Ca2MgAu3Ga4 in P-4m2 by r²SCAN => wavelength of the reflectance dip 700 nm, reflectance R(λ_dip) 64 %
Cu2In2Hf3Se8 in C2/m by r²SCAN => minimum copper–selenium bond distance d_min 2.40 Å, minimum hafnium–selenium bond distance d_min 2.66 Å, minimum indium–selenium bond distance d_min 3.28 Å
Ca5Au4In in P4/mmm by r²SCAN => C11 78.1 GPa, C12 37.1 GPa, C13 40.4 GPa, C33 69.6 GPa, C44 28.5 GPa, C66 25.4 GPa
Mg2Ni3O8 in C2/m by r2SCAN+U => energy separation between the two highest valence bands 0.16 eV